SrTiSiO5 in C2/c; r2SCAN; modulus of rigidity (G) 62 GPa; E 161 GPa
CaPtAl₂ in Cmcm; r2SCAN; modulus of rigidity (G) 45 GPa; E 112 GPa